Computed values

With HSE06 on r2SCAN geometries, we obtain for an O atom (bonded to 2 In and 1 Ga; 3.94 Å from the defect) at an O vacancy (charge 0; the missing O was bonded to 2 In and 1 Zn; nearest metals Zn at 1.6 Å, In at 1.9 Å, In at 2.5 Å, Ga at 3.0 Å and Ga at 3.5 Å) in amorphous InGaZnO4 of low density (4.75 g/cm³) (remark: such values missed their lab check; a learned potential made the glass) a NQCC C_Q for ¹⁷O of 4.16 MHz.

With LAK on r2SCAN geometries, we obtain for an O atom (bonded to 1 In, 1 Ga and 1 Zn; 2.99 Å from the defect) at interstitial H (charge -1; as a hydroxyl; nearest metals Zn at 2.6 Å, Ga at 2.6 Å, Ga at 2.7 Å, In at 3.3 Å and In at 3.3 Å) in amorphous oxide with a metal composition of In:Ga:Zn = 1:3:2 (remark: such values missed their lab check; a learned potential made the glass; metals trap two of the electrons, and in HSE06 such forms are almost never as stable as charge +1) a NQCC C_Q for ¹⁷O of 4.05 MHz.